First-principles data

crystalline GaAs (F-43m) containing 6.25 Hg_Ga impurities per hundred Ga sites (1.4×10²¹ cm⁻³), periodic array of neutral dopants, at the undoped r2SCAN lattice, no spin-orbit coupling; TASK on r²SCAN geometries (remark: not checked against measurements; the mass is rough, as the band is strongly mixed); doped-to-undoped band velocity ratio at the Fermi surface, corrected for supercell band folding 0.96
InN (space group P63mc) with 2.78% Te occupancy of the N sites (8.9×10²⁰ Te atoms per cm³), periodic array of neutral dopants, at the undoped r2SCAN lattice, no spin-orbit coupling; HSE06 on r²SCAN geometries (remark: not checked against measurements); doped-to-undoped band velocity ratio at the Fermi surface, corrected for supercell band folding 1.01; unfolded spectral weight at the Fermi wave vector k_F 94 %; Te-projected weight of the band at E_F 1.4 %; site-projected band weight at the Fermi surface (replaced atom, before doping) 1.7 %
HfS2 (P-3m1) with Cl on 1.04% of the S sites (3.1×10²⁰ cm⁻³), bulk layered crystal, periodic array of neutral dopants, at the undoped r2SCAN+rVV10 lattice, no spin-orbit coupling; TASK on r²SCAN+rVV10 geometries (remark: not checked against measurements); doped-to-undoped band velocity ratio at the Fermi surface, corrected for supercell band folding 0.96; unfolded spectral weight at the Fermi wave vector k_F 77 %; Cl-projected weight of the band at E_F 0.3 %; site-projected band weight at the Fermi surface (replaced atom, before doping) 0.2 %
InGaZnO4 (R3m) with Lu on 6.25% of the In sites (7.7×10²⁰ cm⁻³), crystal with Ga and Zn in separate layers, periodic array of neutral dopants, at the undoped r2SCAN lattice, no spin-orbit coupling; TASK on r²SCAN geometries (remark: not checked against measurements); doped-to-undoped conduction band velocity ratio at the filling level for one electron per dopant, corrected for supercell band folding 1.01; unfolded conduction-band spectral weight at the Fermi level expected for one electron per dopant 98 %; Lu contribution to the conduction band at the energy reached by filling it with one electron per dopant 0.4 %; projected weight of the undoped conduction band on the atom to be replaced, at the level one electron per dopant would reach 1.7 %